Calculated properties

α-aluminum oxide, interstitial oxygen, charge state 0 by DFT (r2SCAN) -> Bader charge of O (one atom 2.8 Å from the defect's centre) -1.67 e, Bader charge of O (one atom 3.0 Å from the defect's centre) -1.67 e, Bader charge of O (one atom 3.2 Å from the defect's centre) -1.67 e
amorphous HfO2 between Ti3AlC(001) electrodes, O atom (bonded to 4 Hf at 2.01 to 2.48 Å; 4.2 Å into the amorphous HfO2 from the electrode's outer plane) in a stack by DFT (r2SCAN) (remark: one small model of the interface; the stack's own moments are left out) -> Bader charge of O (ground state) -1.35 e, gain of electrons on the atom with a core hole (in the bands within about 1 eV of the Fermi level) 0.00
clean m-ZrO$_{2}$(-111), surface O atom (bonded to H and 2 Zr; 0.1 Å above the adsorbate-free surface's top heavy atom) beside reacted H2S (split into SH (on Zr) and H (on O)), coverage 0.75 × 10¹⁴ cm⁻² by r2SCAN on r2SCAN+rVV10 geometries (remark: other products may be lower) -> Bader charge of O (ground state) -1.33 e, Bader charge of O (with the core hole, counting its charge) -0.84 e
bare RuAl(110), O atom (bonded to C, and to Ru of the surface; one of 4 alike) of intact adsorbed Cr(CO)6, coverage 1.00 per nm² by r2SCAN on r2SCAN+rVV10 geometries (remark: at best metastable, as a reacted form is lower) -> Bader charge of O (ground state) -1.10 e, Bader charge of O (with the core hole, counting its charge) -0.75 e, adsorbate's gain of Bader electrons with the core hole (which overstates the charge transfer) 0.89
0.5 ML O(3-fold hollow)/Mo(110)-(2×1), O atom (bonded to 2 H, and to Mo of the surface) of intact adsorbed H2O, coverage 0.89 × 10¹⁴ cm⁻² by r2SCAN on r2SCAN+rVV10 geometries -> Bader charge of O (ground state) -1.28 e, Bader charge of O (with the core hole, counting its charge) -1.36 e, adsorbate's gain of Bader electrons with the core hole (which overstates the charge transfer) 0.40
monoclinic HfO2 (P21/c), Al on Hf's site next to a vacancy of O, charge +1, on the O site with 3 Hf at 2.04 to 2.14 Å by DFT (r2SCAN) -> Bader charge of O (one atom 1.8 Å from the defect's centre) -1.40 e, Bader charge of O (one atom 2.0 Å from the defect's centre) -1.41 e, Bader charge of O (one atom 2.2 Å from the defect's centre) -1.35 e, Bader charge of O (one atom 2.4 Å from the defect's centre) -1.43 e, Bader charge of O (one atom 2.5 Å from the defect's centre) -1.43 e, Bader charge of O (one atom 3.1 Å from the defect's centre) -1.44 e
Si0.5Ge0.5(100), with OH on each dimer's Si and H on its Ge, on alternate sides of the row, surface O atom (bonded to Si, and to Mo of the adsorbate; level with the adsorbate-free surface's top heavy atom) beside the adsorbed product of the step O-H* + MoO2Cl2 → O-MoO2Cl* + HCl, coverage 0.82 per nm² by r2SCAN on r2SCAN+rVV10 geometries (remark: one random arrangement of the alloy; the product may have lower forms; less sure, as electrons probably drifted into a level that the hole pulls down) -> Bader charge of O (with the core hole, counting its charge) -0.81 e
Si(100)-(2×1) with one OH and one H coadsorbed on each dimer in a non-alternating arrangement along the row, O atom (in a molecule with no bond to the surface; bonded to H and C; donating an H bond to O) of intact adsorbed HCOOH, coverage 0.85 × 10¹⁴ cm⁻² by r2SCAN on r2SCAN+rVV10 geometries (remark: at best metastable, as a reacted form is lower; less sure, as electrons probably drifted into a level that the hole pulls down) -> Bader charge of O (with the core hole, counting its charge) -0.72 e, adsorbate's gain of Bader electrons with the core hole (which overstates the charge transfer) 0.18
HfZrO4 (Pc), Rh on Hf's site, polar orthorhombic phase, Hf and Zr in alternate (001) planes, charge -1, atom: O with 1 Hf at 2.02 Å and 2 Zr at 2.02 to 2.14 Å, 2.9 Å from the defect by DFT (r2SCAN) -> Bader charge of O (ground state) -1.27 e, change in the Bader charge of O (from the perfect crystal) 0.07 e
am-InGaZnO$_{4}$ with a surface OH concentration of 6.9 per nm², O atom (in F4HOW; bonded to H and W, and to Ga of the surface) of the adsorbed product of the step O-WF5* + H2O → O-WF4(OH)* + HF (earlier: WF6 binds at O-H and loses F as HF), coverage 0.86 × 10¹⁴ cm⁻² by r2SCAN on r2SCAN+rVV10 geometries (remark: one small patch, and a learned potential made the glass; the surface is metastable, as it has a lower form; the product may have lower forms) -> Bader charge of O (ground state) -1.23 e, Bader charge of O (with the core hole, counting its charge) -0.81 e, adsorbate's gain of Bader electrons with the core hole (which overstates the charge transfer) 0.26
am-SiO$_{2}$ with a surface OH concentration of 4.1 per nm², O atom (in a molecule with no bond to the surface; bonded to C and Si) of intact adsorbed SiPh(OMe)3, coverage 0.69 × 10¹⁴ cm⁻² by r2SCAN on r2SCAN+rVV10 geometries (remark: one small patch, and a learned potential made the glass; the surface is metastable, as it has a lower form) -> Bader charge of O (ground state) -1.39 e, Bader charge of O (with the core hole, counting its charge) -0.78 e, adsorbate's gain of Bader electrons with the core hole (which overstates the charge transfer) 0.05
zircon (ZrSiO$_{4}$), vacancy–vacancy complex ($\mathrm{V_{Zr}}$–$\mathrm{V_{O}}$), charge -2, atom: O with 1 Si at 1.59 Å and 1 Zr at 2.07 Å, 2.2 Å from the defect by DFT (r2SCAN) -> Bader charge of O (ground state) -1.45 e, change in the Bader charge of O (from the perfect crystal) 0.03 e
TiN(001)/a-Al$_{2}$O$_{3}$/TiN(001) stack with 5.2 extra O atoms per nm², O atom (bonded to 2 Al at 1.80 to 1.82 Å and 1 Ti at 1.91 Å; 2.5 Å from the defect's centre; 1.8 Å into the amorphous Al2O3 from the electrode's outer plane) at an O vacancy (1.9 Å into the amorphous Al2O3 from the electrode's outer plane) in a stack by DFT (r2SCAN) (remark: one small model of the interface; the stack has a lower, rebuilt form) -> Bader charge of O (ground state) -1.55 e, gain of electrons on the atom with a core hole (in the bands within about 1 eV of the Fermi level) 0.00
wurtzite ZnO (P63mc), S on O's site next to a vacancy of Zn, charge -2 by DFT (r2SCAN) -> Bader charge of O (mean over 2 atoms 2.6 Å from the defect's centre) -1.25 e, Bader charge of Zn (mean over 3 atoms 2.7 Å from the defect's centre) 1.15 e, Bader charge of O (one atom 2.8 Å from the defect's centre) -1.27 e, Bader charge of Zn (one atom 3.0 Å from the defect's centre) 1.28 e, Bader charge of Zn (mean over 4 atoms 3.3 Å from the defect's centre) 1.27 e, Bader charge of Zn (mean over 2 atoms 3.6 Å from the defect's centre) 1.27 e
Ir(111)-(2×2) with 0.25 ML of O in fcc sites, surface O atom (bonded to 2 Ir, and to B of the adsorbate; 0.3 Å above the adsorbate-free surface's top heavy atom) beside intact adsorbed BF3, coverage 0.98 × 10¹⁴ cm⁻² by r2SCAN on r2SCAN+rVV10 geometries (remark: a bond of the surface opens) -> Bader charge of O (ground state) -1.11 e, Bader charge of O (with the core hole, counting its charge) -0.79 e
β-gallium(III) oxide, oxygen-site carbon, charge 0, on the O site with 3 Ga at 1.84 to 1.94 Å, atom: O with 1 C at 1.62 Å and 3 Ga at 1.97 to 2.19 Å, 1.6 Å from the defect by DFT (r2SCAN) -> Bader charge of O (ground state) -1.15 e, change in the Bader charge of O (from the perfect crystal) 0.15 e